Calculated properties

monoclinic HfO2 (space group P21/c), La on Hf's site next to a vacancy of O, on the O site with 3 Hf neighbours at a mean 2.08 Å, net spin 0 μB at charge +1 and 1 μB at charge 0 / HISS + one-dimensional multiphonon theory with HSE06 coupling (remark: near or past the s-wave limit, so it only shows fast capture; such values missed their lab check badly, and real capture can be far faster) / direct NMP electron capture cross section, 300 K, charge state +1: 8.5e-15 cm²
wurtzite GaN (space group P63mc), interstitial Ir, net spin 0 μB at charge +1 and 1 μB at charge 0 / r2SCAN + one-dimensional multiphonon theory with HSE06 coupling (remark: a lower electronic state was found; other routes probably dominate; such values missed their lab check badly, and real capture can be far faster) / direct NMP electron capture cross section, 300 K, charge state +1: 9.3e-15 cm²